Sc4MnGe8 (Pmm2) by r²SCAN => average volume per atom 18.2 Å3/atom
K5O2Br (#63) by r2SCAN+rVV10 => mean K Bader volume 23.3 Å³, mean O Bader volume 24.6 Å³, mean Br Bader volume 50.0 Å³
lanthanum neptunium nitride LaNpN3 (#62) by r²SCAN => minimum neptunium–nitrogen bond distance d_min 2.04 Å, minimum lanthanum–nitrogen bond distance d_min 2.49 Å
AgInTeSe (#160) by r2SCAN+rVV10 => N(EF) with SOC 0.17 per eV per atom
LaRh3Si7 (R-3c) by r²SCAN => Vzz at the La nucleus 7.20 ×10²¹ V/m², asymmetry parameter of the electric field gradient at La 0.00, absolute value of the nuclear quadrupole coupling constant of lanthanum 35.8 MHz, highest La NQR frequency 7.68 MHz, Vzz at the Rh nucleus -7.08 ×10²¹ V/m², asymmetry parameter of the electric field gradient at Rh 0.54
barium yttrium iron oxide BaYFe2O5 (#123) by r2SCAN+U => pressure derivative of the band gap 28.8 meV/GPa, calculated bandgap volume deformation potential αV -4.08 eV, calculated hydrostatic deformation potential of the lowest direct gap (dE/d ln V) -4.61 eV, normalized volume derivative of the magnetic moment, (V/M)(dM/dV) 0.07, bulk modulus −V(∂P/∂V) 142 GPa
CaLaGaGe (Amm2) by r²SCAN => Re(ε) at 633 nm 5.1, ε2 at 633 nm 15
NiTaO(PO4)2 (#62) by r2SCAN+U shifted to the HSE06 gap => static index of refraction (electronic only) 1.91, ε∞ 3.63, optical constant n at 589 nm 1.95, zero-frequency electronic birefringence Δn(0) 0.250, 589 nm birefringence 0.445, direct optical absorption onset E_onset at 1 μm⁻¹ 1.35 eV
magnesium zinc antimonide MgZn2Sb2 (#164) by r²SCAN => absorption cross section per particle volume (C_abs/V) for a small sphere immersed in water, 400 to 700 nm 5.3 μm²/μm³, absorption cross section per particle volume (C_abs/V) for a small sphere immersed in water, 700 to 1350 nm 1.1 μm²/μm³
Na4TeO5 (#2) by r²SCAN => average QTAIM charge of Na 0.87 e, average QTAIM charge of Te 3.30 e, average QTAIM charge of O -1.35 e
Zn(O2)F2 (#13) by r2SCAN+rVV10 shifted to the HSE06 gap => direct optical absorption onset E_onset at 1 μm⁻¹ 4.83 eV, calculated excess of the optical onset over the energy gap 0.01 eV, direct optical absorption onset E_onset at 10 μm⁻¹ 4.85 eV, 589 nm absorption coefficient due to k-conserving transitions 0.00 per μm, ideal solar cell efficiency for a 0.5 μm thick absorber with direct absorption only 0.0 %
La4Sb2N (I4/mmm) by r2SCAN+rVV10 => resistivity–mean free path product along the worst axis 33.9 ×10⁻¹⁶ Ω m², spin polarization P of the electric current 26 %
cadmium indium plutonium chloride CdInPuCl6 (#163) by r2SCAN+rVV10 => absolute value of the spin moment μS at the Pu site (SOC included) 4.55 μB, total spin moment M_spin with spin–orbit coupling (SOC) 4.86 μB per formula unit
LuAsO4 (I41/amd) by r²SCAN => absolute value of the nuclear quadrupole coupling constant of arsenic 26.9 MHz, highest As NQR frequency 13.4 MHz, Vzz at the O nucleus 12.8 ×10²¹ V/m², asymmetry parameter of the electric field gradient at O 0.13, absolute value of the nuclear quadrupole coupling constant of oxygen 7.91 MHz, highest O NQR frequency 2.37 MHz
C6H12CaO12Zn (#15) by r2SCAN+rVV10 => compression modulus 34 GPa
La2Rh3Ge (R-3m) by r²SCAN (remark: metallic, and in good metals electrons carry most of the heat) => Wiedemann–Franz electronic thermal conductivity at 300 K 25 W m⁻¹ K⁻¹, B/G 3.59, longitudinal elastic wave velocity (vl) 4.28 km s⁻¹, transverse acoustic velocity 1.93 km s⁻¹, average sound speed v_avg 2.18 km s⁻¹, Debye temperature θD 243 K, theoretical minimum κL 0.64 W m⁻¹ K⁻¹
Al2MoO4(SeO3)2 (#62) by r²SCAN => formation enthalpy -1.98 eV/atom
Ir-Cu-Zn compound IrCuZn3 (#12) by r²SCAN => minimum copper–zinc bond distance d_min 2.53 Å, minimum iridium–zinc bond distance d_min 2.54 Å
barium yttrium manganese fluoride Ba2YMn2F11 (#145) by r2SCAN+U => formation enthalpy -3.77 eV/atom
ordered AuIn0.5Al1.5 (#115) by r²SCAN => λ_dip (reflectance) 550 nm, reflectance R(λ_dip) 28 %
radium zirconium oxide RaZrO3 (#221) by r²SCAN => minimum zirconium–oxygen bond distance d_min 2.12 Å, minimum radium–oxygen bond distance d_min 3.00 Å
NdCrAsO (P4/nmm) by r²SCAN => unscreened Drude plasma energy 2.49 eV, minimum unscreened plasma energy over polarizations 0.54 eV, lowest plasmon frequency 14.93 eV, absorptance averaged over the solar spectrum in the opaque limit 66 %, luminous transmittance T_lum for a 10 nm thin film 64 %, energy width ΔE of the hyperbolic window 0.29 eV
zirconium nickel arsenide ZrNiAs (#62) by r²SCAN => absorption cross section per particle volume (C_abs/V) for a small sphere immersed in water, 400 to 700 nm 13 μm²/μm³, absorption cross section per particle volume (C_abs/V) for a small sphere immersed in water, 700 to 1350 nm 5.0 μm²/μm³
hafnium iridium silicide HfIr2Si2 (#139) by r²SCAN => energy width ΔE of the hyperbolic window 0.00 eV, mean ε2 over 800–2500 nm (interband only, no Drude term) 22